{"compound": "Ti3Cu2In3", "space_group": "P-62m", "method": "TM", "remark": "doubtful: it includes the strain energy of another functional's geometry", "enthalpy of formation [eV/atom]": -0.19}
{"compound": "monoclinic Ag2AlCa2Sn3", "space_group": "Cm, no. 8", "system": "pressurized to 0.5 GPa", "method": "SevenNet-l3i5 (machine-learned potential)", "G_VRH [GPa]": 13.69, "polycrystalline Young's modulus (Hill) [GPa]": 37.82, "Hill-averaged Poisson ratio": 0.381, "isotropic aggregate V_P [km/s]": 3.489, "polycrystalline transverse sound velocity [km/s]": 1.529, "Debye temperature from elastic wave velocities [K]": 178.0}
{"compound": "triclinic C8H6CrS4", "space_group": "P-1, no. 2", "method": "r²SCAN+rVV10", "enthalpy of formation [eV/atom]": 0.26}
{"compound": "orthorhombic CoSmY", "space_group": "Immm, no. 71", "method": "PET-OMat-S (machine-learned potential)", "enthalpy of formation [eV/atom]": -0.10}
{"compound": "trigonal GaO3Sn", "space_group": "P-31m, no. 162", "method": "SevenNet-0 (machine-learned potential)", "enthalpy of formation [eV/atom]": -1.55}
{"compound": "orthorhombic BaCd5Ir2", "space_group": "Immm, no. 71", "method": "MACE-MPA-0 (machine-learned potential)", "remark": "without LO-TO splitting", "highest phonon wavenumber at q = 0 (without LO–TO splitting) [cm-1]": 192}
{"compound": "SnGe6Se3Te4", "space_group": "R3m", "system": "+1.5% biaxial strain in the (0001) plane", "method": "r²SCAN+rVV10", "remark": "doubtful", "electron effective mass [m₀]": 0.18}
{"compound": "monoclinic AgCu", "space_group": "P21/m, no. 11", "system": "-0.75% strain applied along the [001] axis", "method": "MACE-MPA-0 (machine-learned potential)", "strain energy [meV per atom]": 0.216, "axial stress under uniaxial loading (tensile positive) [GPa]": -0.617}
{"compound": "orthorhombic MoNbW5", "space_group": "Fmm2, no. 42", "system": "(010) in-plane biaxial strain of -1%", "method": "r²SCAN", "density of states within about 0.2 eV of the Fermi energy [states/eV per atom]": 0.391, "strain energy [meV per atom]": 5.265, "mean in-plane stress (negative in compression) [GPa]": -5.377}
{"compound": "tetragonal FeTa2W", "space_group": "P4/mmm, no. 123", "system": "nonmagnetic calculation", "method": "DFT-LDA", "cell volume per atom [Å3/atom]": 14.9}
{"compound": "tetragonal Ag2Bi2O4Se2Zr", "space_group": "I4/mmm, no. 139", "method": "GGA-PBEsol", "strong optical absorption onset E_onset at 10 μm⁻¹ [eV]": 1.485, "optical reflectance for 589 nm light [%]": 36.17, "optical constant n at 589 nm": 3.863, "optical constant n at 193 nm": 1.806, "optical constant k at λ = 193 nm": 1.898}
{"compound": "trigonal Bi2CN2O2", "space_group": "P-3m1, no. 164", "method": "GGA-PBEsol", "strong optical absorption onset E_onset at 10 μm⁻¹ [eV]": 2.500, "optical reflectance for 589 nm light [%]": 25.94, "optical constant n at 589 nm": 3.076, "optical constant k at λ = 589 nm": 0.005, "optical constant n at 193 nm": 1.743, "optical constant k at λ = 193 nm": 1.433}
{"compound": "tetragonal FeMnTi2", "space_group": "P4/mmm, no. 123", "system": "P4/mmm ordering, 33% unlike pairs", "method": "GGA-PBEsol", "D_calc [g/cm^3]": 6.832, "mean nearest-neighbour distance [Å]": 2.535}
{"compound": "cubic Cs2F6Hg", "space_group": "Fm-3m, no. 225", "method": "r²SCAN", "cell volume per atom [Å3/atom]": 20.8}
{"compound": "tetragonal AlGaTa6", "space_group": "P-4m2, no. 115", "method": "SevenNet-0 (machine-learned potential)", "enthalpy of formation [eV/atom]": -0.16}
{"compound": "tetragonal FGeH5Rb2", "space_group": "I4mm, no. 107", "method": "GGA-PBEsol", "G_VRH [GPa]": 8.90, "polycrystalline Young's modulus (Hill) [GPa]": 22.91, "C11 [GPa]": 35.36, "C12 [GPa]": 12.42, "C13 [GPa]": 11.00}